1. zinc-blende aluminium arsenide in F-43m, #216, vanadium-on-Al substitution, neutral charge state, spin magnetic moment 2 μ_B: r2SCAN meta-GGA V-As bond length (4 nearest As atoms) 2.48 Å, spring constant along the V–As axis for each of the 4 nearest As atoms 6.7 eV/Å²
2. ZB gallium monoarsenide, vanadium-on-Ga substitution, neutral charge state, spin magnetic moment 2 μ_B: HSE06 hybrid DFT (remark: from a small supercell, whose images affect the defect strongly) V-As bond length (4 nearest As atoms) 2.47 Å, spring constant along the V–As axis for each of the 4 nearest As atoms 7.1 eV/Å²